Calculated properties

## hexagonal PtNi$_3$ (space group P6$_3$/mmc, hexagonal)
DFT (r2SCAN) results
shear modulus μ: 81 GPa
tensile modulus: 214 GPa

## triclinic Ca$_2$Bi$_2$P$_3$O$_{12}$Cl (space group P1, triclinic)
r²SCAN+rVV10 results
shear modulus μ: 32 GPa
tensile modulus: 79 GPa

## tetragonal SnPd$_6$V (space group P4/mmm, tetragonal)
DFT (r2SCAN) results
shear modulus μ: 70 GPa
tensile modulus: 184 GPa

## Mg3Mn2Al3 (space group P4/mmm)
DFT (r2SCAN) results
shear modulus μ: 42 GPa
tensile modulus: 105 GPa